Relaxed structures from a DFT study of these cases:
- tetrakis(dimethylamido)hafnium adsorbed on Ru(0001), with a full layer of H in fcc hollows
- the reaction Hf(NMe2)4 → HfC8H24N4(H)* (in which its N bonds to the surface's H, with what it took from the surface in brackets; Hf(NMe2)4 = tetrakis(dimethylamido)hafnium) on Ru(0001), with a full layer of H in fcc hollows
- the reaction Hf(NMe2)4 → Hf(NMe2)3* + NMe2* (Hf(NMe2)4 = tetrakis(dimethylamido)hafnium) on Ru(0001), with a full layer of H in fcc hollows
- the reaction Hf(NMe2)4 → C8H23HfN4* + H* (by C-H scission; Hf(NMe2)4 = tetrakis(dimethylamido)hafnium) on Ru(0001), with a full layer of H in fcc hollows

They can include metastable forms and reference structures, such as a clean host or a free molecule. Learned potentials proposed many of the starting structures, and made any amorphous part.

A slab (C8H40HfN4Ru64), relaxed in r2SCAN+rVV10 with the first 32 atoms held:
117
Lattice="10.788 0 0 -5.394 9.3427 0 0 0 30" pbc="T T F"
Ru 0 1.557 6
Ru 2.697 1.557 6
Ru 5.394 1.557 6
Ru 8.091 1.557 6
Ru -1.348 3.893 6
Ru 1.348 3.893 6
Ru 4.045 3.893 6
Ru 6.743 3.893 6
Ru -2.697 6.228 6
Ru 0 6.228 6
Ru 2.697 6.228 6
Ru 5.394 6.228 6
Ru -4.045 8.564 6
Ru -1.348 8.564 6
Ru 1.348 8.564 6
Ru 4.045 8.564 6
Ru 1.348 0.779 8.126
Ru 4.045 0.779 8.126
Ru 6.743 0.779 8.126
Ru 9.44 0.779 8.126
Ru 0 3.114 8.126
Ru 2.697 3.114 8.126
Ru 5.394 3.114 8.126
Ru 8.091 3.114 8.126
Ru -1.348 5.45 8.126
Ru 1.348 5.45 8.126
Ru 4.045 5.45 8.126
Ru 6.743 5.45 8.126
Ru -2.697 7.786 8.126
Ru 0 7.786 8.126
Ru 2.697 7.786 8.126
Ru 5.394 7.786 8.126
Ru -0.003 1.56 10.245
Ru 2.689 1.558 10.24
Ru 5.39 1.56 10.229
Ru 8.091 1.558 10.238
Ru -1.349 3.891 10.239
Ru 1.343 3.892 10.241
Ru 4.042 3.894 10.229
Ru 6.74 3.894 10.23
Ru -2.701 6.23 10.227
Ru -0.004 6.23 10.233
Ru 2.695 6.23 10.228
Ru 5.391 6.231 10.229
Ru -4.05 8.57 10.24
Ru -1.353 8.567 10.233
Ru 1.346 8.566 10.233
Ru 4.044 8.57 10.238
Ru 4.045 0.779 12.341
Ru 6.736 0.779 12.335
Ru 2.698 3.115 12.343
Ru 5.391 3.116 12.337
Ru 8.087 3.118 12.342
Ru 6.74 5.45 12.338
Ru -1.352 5.455 12.34
Ru 1.346 5.456 12.335
Ru 4.045 5.451 12.337
Ru -2.695 7.783 12.335
Ru -0.002 7.787 12.341
Ru 2.694 7.785 12.34
Ru 5.389 7.784 12.341
Ru 1.347 0.78 12.372
Ru 9.438 0.78 12.364
Ru -0.001 3.116 12.371
H 4.045 2.344 13.375
H 6.734 2.35 13.358
H 9.409 2.346 13.391
H 1.381 2.356 13.389
H -0.012 4.693 13.357
H 2.708 4.671 13.357
H 5.391 4.673 13.377
H 8.085 4.671 13.376
H -1.34 7.005 13.376
H 1.344 7.023 13.374
H 4.047 7.001 13.375
H 6.733 7 13.358
H -2.682 9.334 13.356
H -0.009 9.335 13.373
H 2.689 9.332 13.357
H 5.379 9.312 13.389
H 1.131 5.369 15.246
H 6.904 0.639 15.255
H 3.646 0.808 15.309
H -2.751 7.99 15.311
H -1.321 5.054 15.393
H 3.063 8.05 15.376
H 7.506 2.251 15.622
H 2.2 4.014 15.578
H -4.479 7.8 15.568
N 1.629 0.425 15.812
N 0.153 3.598 15.833
N 8.895 0.701 15.948
C 7.544 1.21 15.945
C 1.277 4.497 15.902
C -3.598 8.336 15.924
H 2.796 2.176 16.014
C 2.894 1.088 16.064
Hf -0.06 1.573 16.135
H -1.926 3.614 16.208
C -1.074 4.3 16.157
C 3.505 8.617 16.21
H 4.523 8.241 16.355
H 7.088 1.135 16.946
H 1.421 4.883 16.924
H -3.394 8.033 16.963
H 3.303 0.825 17.052
H -1.002 4.809 17.13
H 2.936 8.374 17.119
N -0.074 1.622 18.175
H 1.783 2.621 18.157
H 8.872 0.715 18.588
C 1.039 2.24 18.863
C 9.722 1.151 19.111
H 1.553 1.532 19.532
H 0.711 3.091 19.481
H 9.347 1.969 19.744
H 10.133 0.387 19.79

A slab (C8H40HfN4Ru64), relaxed in r2SCAN+rVV10 with the first 32 atoms held:
117
Lattice="10.788 0 0 -5.394 9.3427 0 0 0 30" pbc="T T F"
Ru 0 1.557 6
Ru 2.697 1.557 6
Ru 5.394 1.557 6
Ru 8.091 1.557 6
Ru -1.348 3.893 6
Ru 1.348 3.893 6
Ru 4.045 3.893 6
Ru 6.743 3.893 6
Ru -2.697 6.228 6
Ru 0 6.228 6
Ru 2.697 6.228 6
Ru 5.394 6.228 6
Ru -4.045 8.564 6
Ru -1.348 8.564 6
Ru 1.348 8.564 6
Ru 4.045 8.564 6
Ru 1.348 0.779 8.126
Ru 4.045 0.779 8.126
Ru 6.743 0.779 8.126
Ru 9.44 0.779 8.126
Ru 0 3.114 8.126
Ru 2.697 3.114 8.126
Ru 5.394 3.114 8.126
Ru 8.091 3.114 8.126
Ru -1.348 5.45 8.126
Ru 1.348 5.45 8.126
Ru 4.045 5.45 8.126
Ru 6.743 5.45 8.126
Ru -2.697 7.786 8.126
Ru 0 7.786 8.126
Ru 2.697 7.786 8.126
Ru 5.394 7.786 8.126
Ru 0 1.556 10.234
Ru 2.689 1.555 10.222
Ru 5.393 1.56 10.233
Ru 8.09 1.555 10.234
Ru -1.348 3.897 10.244
Ru 1.346 3.895 10.228
Ru 4.044 3.897 10.225
Ru 6.738 3.898 10.23
Ru -2.7 6.236 10.237
Ru -0.003 6.233 10.231
Ru 2.692 6.23 10.236
Ru -4.049 8.566 10.246
Ru -1.357 8.564 10.222
Ru 1.347 8.566 10.23
Ru 4.048 8.564 10.25
Ru 5.391 6.238 10.252
Ru 4.03 0.77 12.297
Ru 6.745 0.786 12.336
Ru 9.428 0.794 12.339
Ru -0.006 3.124 12.335
Ru 2.691 3.11 12.329
Ru 5.403 3.123 12.334
Ru 8.085 3.113 12.34
Ru -1.346 5.448 12.336
Ru 1.341 5.45 12.344
Ru 4.034 5.444 12.337
Ru 6.743 5.439 12.334
Ru -0.017 7.79 12.338
Ru 2.684 7.784 12.337
Ru 1.369 0.761 12.382
Ru -2.699 7.818 12.376
Ru 5.394 7.789 12.411
H 5.393 0.001 13.338
H 4.05 2.36 13.319
H 3.992 6.966 13.332
H 8.088 0.006 13.359
H 0.052 0.155 13.421
H 1.408 2.275 13.37
H 6.726 2.333 13.388
H 9.428 2.345 13.38
H 0.002 4.679 13.385
H 2.679 4.657 13.377
H 5.388 4.672 13.364
H 8.087 4.653 13.363
H -3.915 6.994 13.399
H 1.321 7.005 13.374
H -1.368 7.073 13.388
H 3.924 1.004 14.58
H -2.476 5.885 15.101
H 3.124 7.784 15.128
H 0.732 2.714 15.196
Hf -3.765 8.865 15.231
H 4.346 5.791 15.335
N 5.228 7.714 15.34
H 9.294 0.004 15.446
H 6.11 5.794 15.358
N 3.745 0.856 15.582
H 2.916 2.79 15.596
C 5.23 6.316 15.727
C 3.938 8.283 15.677
H -0.384 8.514 15.679
H 5.854 0.735 15.807
C 4.95 0.179 16.088
H 4.604 2.724 16.133
C -2.267 6.185 16.126
C 3.639 2.203 16.16
C 0.376 2.347 16.157
H -0.72 2.463 16.164
H -1.175 6.12 16.268
N 0.75 0.967 16.379
N -2.744 7.524 16.396
H 3.727 8.144 16.747
H -2.727 5.445 16.8
H 5.209 6.226 16.825
H 0.778 3.007 16.942
H 4.901 0.122 17.174
H 3.297 2.126 17.194
C 0.276 0.546 17.686
H 9.999 0.786 17.814
C -2.516 7.845 17.792
H -5.006 8.811 17.83
H -2.699 8.902 17.999
H -1.477 7.629 18.079
H 0.824 1.051 18.497
H -3.163 7.253 18.459

A slab (C8H40HfN4Ru64), relaxed in r2SCAN+rVV10 with the first 32 atoms held:
117
Lattice="10.788 0 0 -5.394 9.3427 0 0 0 30" pbc="T T F"
Ru 0 1.557 6
Ru 2.697 1.557 6
Ru 5.394 1.557 6
Ru 8.091 1.557 6
Ru -1.348 3.893 6
Ru 1.348 3.893 6
Ru 4.045 3.893 6
Ru 6.743 3.893 6
Ru -2.697 6.228 6
Ru 0 6.228 6
Ru 2.697 6.228 6
Ru 5.394 6.228 6
Ru -4.045 8.564 6
Ru -1.348 8.564 6
Ru 1.348 8.564 6
Ru 4.045 8.564 6
Ru 1.348 0.779 8.126
Ru 4.045 0.779 8.126
Ru 6.743 0.779 8.126
Ru 9.44 0.779 8.126
Ru 0 3.114 8.126
Ru 2.697 3.114 8.126
Ru 5.394 3.114 8.126
Ru 8.091 3.114 8.126
Ru -1.348 5.45 8.126
Ru 1.348 5.45 8.126
Ru 4.045 5.45 8.126
Ru 6.743 5.45 8.126
Ru -2.697 7.786 8.126
Ru 0 7.786 8.126
Ru 2.697 7.786 8.126
Ru 5.394 7.786 8.126
Ru -0.001 1.558 10.238
Ru 2.693 1.558 10.24
Ru 5.388 1.558 10.238
Ru 8.087 1.559 10.231
Ru -1.351 3.894 10.23
Ru 1.345 3.894 10.231
Ru 4.043 3.894 10.234
Ru 6.74 3.896 10.229
Ru -2.7 6.233 10.239
Ru -0.005 6.231 10.234
Ru 2.694 6.23 10.233
Ru 5.391 6.231 10.232
Ru -4.047 8.566 10.24
Ru -1.353 8.568 10.241
Ru 1.344 8.567 10.233
Ru 4.043 8.567 10.234
Ru 6.742 0.777 12.343
Ru 9.434 0.778 12.339
Ru 0 3.12 12.341
Ru 2.693 3.119 12.341
Ru 5.392 3.119 12.34
Ru 8.088 3.115 12.336
Ru -1.348 5.45 12.34
Ru 1.345 5.45 12.341
Ru 4.045 5.452 12.342
Ru 6.735 5.451 12.341
Ru 0 7.787 12.341
Ru 2.694 7.789 12.341
Ru 5.39 7.784 12.343
Ru 1.347 0.778 12.356
Ru 4.041 0.781 12.358
Ru -2.697 7.788 12.361
H 2.687 0.006 13.395
H 1.343 2.34 13.38
H 4.044 2.35 13.366
H 6.756 2.333 13.363
H -1.356 2.357 13.359
H 0.002 4.671 13.383
H 2.693 4.684 13.371
H 5.389 4.676 13.382
H 8.079 4.663 13.36
H -1.347 7 13.367
H 1.359 7.005 13.371
H 4.036 7.003 13.373
H 6.731 7.003 13.379
H 0.002 9.342 13.379
H 2.688 9.339 13.382
H 5.39 9.337 13.367
H 9.659 1.059 15.268
H 5.537 2.666 15.315
H -0.058 6.953 15.333
H 3.173 3.469 15.405
H -1.938 5.448 15.351
H 4.791 7.96 15.469
H 5.885 0.984 15.69
H 0.116 2.235 15.676
H 7.232 6.05 15.691
C -0.345 1.301 16.001
N 3.883 1.558 15.997
C 5.295 1.846 16.007
C -2.516 6.103 16.019
N -2.013 7.455 15.974
N 0.622 0.236 16.098
C 3.114 2.763 16.247
C -0.574 7.461 16.162
H -0.178 8.483 16.191
C 5.358 8.307 16.345
H 2.049 2.534 16.391
Hf -2.775 9.329 16.354
H 6.088 7.524 16.591
H -0.848 1.473 16.966
H 5.636 2.158 17.008
H -2.445 5.677 17.033
H -0.278 6.962 17.097
H 3.455 3.281 17.156
H 4.664 8.37 17.196
N 2.64 0.031 18.4
H -0.649 9.288 18.404
H 0.587 0.189 18.784
C -1.491 9.31 19.102
C 1.532 0.101 19.321
H -1.417 8.414 19.737
H 4.045 0.841 19.756
H 1.621 0.97 19.991
H -3.917 8.551 19.965

A slab (C8H40HfN4Ru64), relaxed in r2SCAN+rVV10 with the first 32 atoms held:
117
Lattice="10.788 0 0 -5.394 9.3427 0 0 0 30" pbc="T T F"
Ru 0 1.557 6
Ru 2.697 1.557 6
Ru 5.394 1.557 6
Ru 8.091 1.557 6
Ru -1.348 3.893 6
Ru 1.348 3.893 6
Ru 4.045 3.893 6
Ru 6.743 3.893 6
Ru -2.697 6.228 6
Ru 0 6.228 6
Ru 2.697 6.228 6
Ru 5.394 6.228 6
Ru -4.045 8.564 6
Ru -1.348 8.564 6
Ru 1.348 8.564 6
Ru 4.045 8.564 6
Ru 1.348 0.779 8.126
Ru 4.045 0.779 8.126
Ru 6.743 0.779 8.126
Ru 9.44 0.779 8.126
Ru 0 3.114 8.126
Ru 2.697 3.114 8.126
Ru 5.394 3.114 8.126
Ru 8.091 3.114 8.126
Ru -1.348 5.45 8.126
Ru 1.348 5.45 8.126
Ru 4.045 5.45 8.126
Ru 6.743 5.45 8.126
Ru -2.697 7.786 8.126
Ru 0 7.786 8.126
Ru 2.697 7.786 8.126
Ru 5.394 7.786 8.126
Ru 0.002 1.561 10.228
Ru 2.694 1.562 10.223
Ru 5.387 1.56 10.235
Ru 8.089 1.557 10.236
Ru -1.349 3.895 10.243
Ru 1.347 3.896 10.239
Ru 4.038 3.894 10.235
Ru 6.737 3.895 10.241
Ru -2.697 6.233 10.233
Ru 2.691 6.227 10.244
Ru 5.388 6.23 10.233
Ru -4.05 8.566 10.231
Ru -1.349 8.565 10.226
Ru 1.347 8.569 10.236
Ru 4.04 8.566 10.228
Ru 0.004 6.226 10.256
Ru 1.355 0.755 12.296
Ru 4.031 0.763 12.305
Ru 6.738 0.787 12.347
Ru 9.434 0.781 12.339
Ru 5.404 3.115 12.335
Ru 8.079 3.117 12.339
Ru -1.363 5.454 12.346
Ru 4.06 5.462 12.338
Ru 6.746 5.456 12.344
Ru -2.698 7.811 12.314
Ru -0.022 7.805 12.346
Ru 2.695 7.795 12.337
Ru 5.405 7.798 12.338
Ru -0.015 3.117 12.357
Ru 2.693 3.106 12.428
Ru 1.348 5.462 12.383
H 1.323 7.058 13.339
H 5.369 0.005 13.381
H 8.093 0.018 13.38
H 3.978 2.324 13.397
H 6.742 2.335 13.388
H 9.445 2.321 13.362
H 1.352 2.367 13.42
H -0.061 4.632 13.381
H 2.807 4.583 13.418
H 5.4 4.701 13.372
H 8.077 4.68 13.391
H -4.042 7.035 13.373
H -1.357 7.03 13.375
H 4.056 7.006 13.354
H -5.385 9.333 13.361
H 2.549 0.709 14.542
H 2.44 7.441 15.145
H 5.159 2.997 15.204
H -1.23 3.414 15.208
Hf 1.979 3.481 15.355
H 0.136 7.1 15.408
N 2.448 0.95 15.538
H -0.552 5.482 15.538
N 1.561 5.548 15.496
H 3.584 6.144 15.524
H 0.393 0.469 15.621
H 4.554 0.935 15.643
C 2.591 6.534 15.751
H -3.911 8.413 15.774
C 0.276 6.109 15.865
C 1.336 0.124 16.04
H 5.592 4.425 16.141
C 3.702 0.521 16.179
C -1.044 3.05 16.217
C 5.04 3.473 16.179
H -1.602 8.771 16.177
H 9.28 2.053 16.294
N 0.372 2.992 16.509
N 3.645 3.696 16.495
H 2.567 6.852 16.805
H 5.531 2.836 16.93
H -1.573 3.712 16.921
H 0.207 6.236 16.958
H 1.293 0.207 17.125
H 3.723 0.882 17.208
C 3.52 4.325 17.797
C 0.579 2.648 17.902
H 4.163 5.213 17.869
H 2.493 4.644 17.99
H 1.633 2.452 18.116
H 0.015 1.743 18.172
H 0.239 3.451 18.575
H 3.818 3.639 18.605

A slab (C8H40HfN4Ru64), relaxed in r2SCAN+rVV10 with the first 32 atoms held:
117
Lattice="10.788 0 0 -5.394 9.3427 0 0 0 30" pbc="T T F"
Ru 0 1.557 6
Ru 2.697 1.557 6
Ru 5.394 1.557 6
Ru 8.091 1.557 6
Ru -1.348 3.893 6
Ru 1.348 3.893 6
Ru 4.045 3.893 6
Ru 6.743 3.893 6
Ru -2.697 6.228 6
Ru 0 6.228 6
Ru 2.697 6.228 6
Ru 5.394 6.228 6
Ru -4.045 8.564 6
Ru -1.348 8.564 6
Ru 1.348 8.564 6
Ru 4.045 8.564 6
Ru 1.348 0.779 8.126
Ru 4.045 0.779 8.126
Ru 6.743 0.779 8.126
Ru 9.44 0.779 8.126
Ru 0 3.114 8.126
Ru 2.697 3.114 8.126
Ru 5.394 3.114 8.126
Ru 8.091 3.114 8.126
Ru -1.348 5.45 8.126
Ru 1.348 5.45 8.126
Ru 4.045 5.45 8.126
Ru 6.743 5.45 8.126
Ru -2.697 7.786 8.126
Ru 0 7.786 8.126
Ru 2.697 7.786 8.126
Ru 5.394 7.786 8.126
Ru -0.006 1.559 10.23
Ru 2.693 1.559 10.234
Ru 5.389 1.556 10.244
Ru 8.089 1.557 10.236
Ru -1.351 3.893 10.237
Ru 1.342 3.897 10.236
Ru 4.044 3.895 10.227
Ru -2.698 6.233 10.243
Ru -0.003 6.228 10.232
Ru 2.693 6.233 10.245
Ru 5.393 6.229 10.232
Ru -4.051 8.565 10.226
Ru -1.348 8.564 10.23
Ru 1.35 8.568 10.231
Ru 4.04 8.569 10.233
Ru 6.741 3.894 10.252
Ru 1.375 0.765 12.296
Ru 4.023 0.766 12.32
Ru 6.731 0.777 12.337
Ru 2.705 3.099 12.338
Ru 5.392 3.117 12.346
Ru 8.077 3.122 12.349
Ru 4.047 5.448 12.344
Ru 6.741 5.45 12.346
Ru -1.349 5.453 12.344
Ru 1.345 5.459 12.343
Ru -2.699 7.814 12.317
Ru -0.017 7.796 12.348
Ru 2.687 7.781 12.341
Ru 5.408 7.784 12.334
Ru 9.447 0.778 12.418
Ru 0.006 3.125 12.362
H 6.697 2.33 13.349
H 8.125 0.054 13.396
H -1.291 2.303 13.385
H 4.02 2.32 13.381
H 1.349 2.352 13.37
H -0.007 4.649 13.395
H -2.699 4.71 13.352
H 2.706 4.676 13.363
H 5.391 4.671 13.39
H -4.039 7.031 13.362
H -1.356 7.032 13.38
H 1.344 7.011 13.382
H 4.052 6.994 13.365
H -0.025 9.333 13.382
H 5.293 9.324 13.42
H 1.726 0.288 14.586
H 1.629 3.631 15.197
H 2.856 8.332 15.212
Hf -0.887 1.628 15.438
H 7.13 4.536 15.361
H 6.004 2.506 15.485
H 5.802 7.838 15.459
N 1.392 0.362 15.558
H 6.866 0.972 15.57
N 8.104 2.685 15.656
H -1.925 4.647 15.715
H 2.814 1.896 15.788
C 6.861 1.995 15.948
C 7.951 4.096 15.948
H -3.257 7.734 15.853
C -4.176 8.313 16.01
H 0.862 4.962 16.057
C 1.193 3.915 16.153
C 2.498 0.988 16.298
C 3.085 8.328 16.279
H 3.36 0.312 16.366
N 0.085 3.054 16.507
H 3.589 7.373 16.499
N 9.307 0.112 16.653
H 2.129 8.328 16.826
H 1.986 3.889 16.915
H 6.676 1.959 17.034
H 7.703 4.256 17.009
H -4.423 8.309 17.07
H 2.164 1.247 17.304
C -0.43 3.423 17.814
H -0.636 4.501 17.869
H -1.359 2.897 18.041
C 9.57 0.094 18.077
H -0.467 0.836 18.356
H 4.553 8.453 18.393
H 0.297 3.19 18.608
H 8.66 0.29 18.666

A slab (C8H40HfN4Ru64), relaxed in r2SCAN+rVV10 with the first 32 atoms held:
117
Lattice="10.788 0 0 -5.394 9.3427 0 0 0 30" pbc="T T F"
Ru 0 1.557 6
Ru 2.697 1.557 6
Ru 5.394 1.557 6
Ru 8.091 1.557 6
Ru -1.348 3.893 6
Ru 1.348 3.893 6
Ru 4.045 3.893 6
Ru 6.743 3.893 6
Ru -2.697 6.228 6
Ru 0 6.228 6
Ru 2.697 6.228 6
Ru 5.394 6.228 6
Ru -4.045 8.564 6
Ru -1.348 8.564 6
Ru 1.348 8.564 6
Ru 4.045 8.564 6
Ru 1.348 0.779 8.126
Ru 4.045 0.779 8.126
Ru 6.743 0.779 8.126
Ru 9.44 0.779 8.126
Ru 0 3.114 8.126
Ru 2.697 3.114 8.126
Ru 5.394 3.114 8.126
Ru 8.091 3.114 8.126
Ru -1.348 5.45 8.126
Ru 1.348 5.45 8.126
Ru 4.045 5.45 8.126
Ru 6.743 5.45 8.126
Ru -2.697 7.786 8.126
Ru 0 7.786 8.126
Ru 2.697 7.786 8.126
Ru 5.394 7.786 8.126
Ru -0.002 1.559 10.233
Ru 2.693 1.56 10.236
Ru 5.39 1.559 10.233
Ru 8.088 1.56 10.235
Ru -1.352 3.895 10.236
Ru 1.347 3.896 10.236
Ru 4.041 3.895 10.236
Ru 6.74 3.895 10.236
Ru -2.7 6.23 10.234
Ru -0.002 6.23 10.239
Ru 2.694 6.23 10.23
Ru 5.39 6.23 10.238
Ru -4.05 8.566 10.232
Ru -1.35 8.566 10.232
Ru 1.345 8.565 10.234
Ru 4.043 8.566 10.234
Ru 1.346 0.778 12.343
Ru 4.045 0.779 12.343
Ru 6.738 0.781 12.343
Ru 9.439 0.781 12.343
Ru -0.001 3.114 12.342
Ru 2.694 3.119 12.347
Ru 5.392 3.113 12.343
Ru 8.088 3.117 12.345
Ru 4.039 5.449 12.348
Ru -1.353 5.452 12.345
Ru 6.743 5.452 12.344
Ru -2.699 7.787 12.34
Ru -0.003 7.79 12.344
Ru 2.695 7.784 12.337
Ru 5.392 7.789 12.344
Ru 1.351 5.45 12.35
H 2.694 0.001 13.377
H 5.394 0.002 13.385
H 8.089 0.012 13.361
H 10.783 0.002 13.385
H 1.362 2.329 13.371
H 4.03 2.331 13.373
H 6.751 2.331 13.378
H 9.425 2.331 13.377
H 0.01 4.681 13.356
H 2.697 4.659 13.393
H 5.38 4.681 13.358
H 8.088 4.662 13.384
H -4.046 7.02 13.373
H -1.351 7.02 13.372
H 1.332 7.006 13.374
H 4.057 7.006 13.372
H 0.134 3.312 15.185
H 5.274 3.367 15.244
H -0.897 5.565 15.248
H 2.757 7.654 15.218
H 6.23 5.646 15.287
H 1.784 8.971 15.872
H 3.559 9.024 15.982
C 0.615 3.571 16.143
C 2.682 8.362 16.059
H 1.542 2.989 16.2
C 4.789 3.619 16.201
N 0.876 4.988 16.249
C -0.349 5.753 16.186
C 5.667 5.841 16.213
H -0.144 6.826 16.238
H 5.418 6.905 16.229
H 3.887 3.002 16.274
N 4.473 5.027 16.29
H -0.057 3.22 16.943
H 5.479 3.307 17.001
H -1.035 5.49 17.008
Hf 2.659 5.656 17.04
H 6.354 5.634 17.05
N 2.629 7.654 17.32
H 1.648 9.166 18.419
C 2.548 8.535 18.46
H 3.415 9.211 18.509
N 2.625 4.846 18.893
H 0.53 4.763 19.019
H 4.713 4.775 19.103
H 2.516 7.953 19.382
C 1.412 4.501 19.607
C 3.809 4.522 19.662
H 1.363 3.424 19.827
H 3.853 3.45 19.906
H 1.346 5.032 20.569
H 3.834 5.072 20.614

A slab (C8H40HfN4Ru64), relaxed in r2SCAN+rVV10 with the first 32 atoms held:
117
Lattice="10.788 0 0 -5.394 9.3427 0 0 0 30" pbc="T T F"
Ru 0 1.557 6
Ru 2.697 1.557 6
Ru 5.394 1.557 6
Ru 8.091 1.557 6
Ru -1.348 3.893 6
Ru 1.349 3.893 6
Ru 4.046 3.893 6
Ru 6.743 3.893 6
Ru -2.697 6.229 6
Ru 0 6.229 6
Ru 2.697 6.229 6
Ru 5.394 6.229 6
Ru -4.045 8.564 6
Ru -1.348 8.564 6
Ru 1.349 8.564 6
Ru 4.046 8.564 6
Ru 1.349 0.779 8.126
Ru 4.045 0.779 8.126
Ru 6.743 0.779 8.126
Ru 9.44 0.779 8.126
Ru 0 3.114 8.126
Ru 2.697 3.114 8.126
Ru 5.394 3.114 8.126
Ru 8.091 3.114 8.126
Ru -1.348 5.45 8.126
Ru 1.349 5.45 8.126
Ru 4.046 5.45 8.126
Ru 6.743 5.45 8.126
Ru -2.697 7.786 8.126
Ru 0 7.786 8.126
Ru 2.697 7.786 8.126
Ru 5.394 7.786 8.126
Ru 0.016 1.552 10.237
Ru 2.674 1.553 10.238
Ru 5.394 1.558 10.225
Ru 8.089 1.557 10.229
Ru -1.354 3.896 10.228
Ru 1.347 3.889 10.247
Ru 4.042 3.895 10.235
Ru 6.741 3.894 10.229
Ru -2.7 6.229 10.22
Ru -0.001 6.23 10.227
Ru 2.694 6.229 10.23
Ru 5.39 6.232 10.229
Ru -4.05 8.59 10.249
Ru -1.356 8.567 10.236
Ru 1.348 8.562 10.229
Ru 4.049 8.565 10.239
Ru 4.069 0.79 12.318
Ru 6.744 0.791 12.331
Ru 9.422 0.787 12.322
Ru 0.002 3.107 12.337
Ru 2.683 3.096 12.342
Ru 5.402 3.11 12.33
Ru 8.081 3.116 12.335
Ru -1.357 5.447 12.332
Ru 6.748 5.444 12.327
Ru -2.693 7.761 12.324
Ru -0.016 7.791 12.332
Ru 5.406 7.793 12.334
Ru 4.052 5.441 12.351
Ru 1.34 5.452 12.356
Ru 2.691 7.779 12.386
Ru 1.359 0.769 12.818
H -0.029 4.679 13.341
H -2.544 9.251 13.307
H -1.354 2.344 13.361
H 4.026 2.331 13.376
H 6.746 2.335 13.385
H 1.328 2.605 13.426
H 2.692 4.67 13.383
H 5.404 4.662 13.355
H 8.09 4.67 13.379
H -4.044 7.027 13.378
H -1.346 7.009 13.374
H 4.038 7.042 13.395
H 1.345 7.074 13.399
H -0.011 9.339 13.361
H 2.705 9.313 13.363
H 5.228 9.253 13.366
N 1.399 0.778 14.815
H -0.533 1.521 15.133
Hf 2.688 6.359 15.14
H 3.462 0.63 15.177
H 1.295 9.144 15.216
H -0.244 3.813 15.433
H 6.285 5.514 15.361
H 5.136 3.406 15.477
C 2.512 0.273 15.583
C 0.178 0.826 15.581
H 1.473 3.454 15.551
H -1.057 6.011 15.592
H -2.842 8.511 15.571
H 5.07 9.187 15.621
N 0.971 5.49 15.791
H 5.448 7.011 15.78
H 3.431 3.336 15.93
N 4.244 5.276 15.85
H 7.911 0.775 16.03
C 0.683 4.086 15.96
C 5.52 5.946 16.025
H 0.01 7.355 16.019
C 4.367 3.861 16.121
C 1.899 9.211 16.123
C -0.172 6.291 16.184
N 2.718 8.029 16.305
H 2.428 0.597 16.627
H 0.386 1.144 16.61
H 6.614 0.016 16.977
H 0.548 3.834 17.023
H 5.876 5.856 17.061
H 4.657 3.683 17.167
H -0.415 6.144 17.246
C 3.388 8.08 17.594
H 4.034 8.966 17.679
H 3.999 7.193 17.759
H 2.653 8.137 18.41
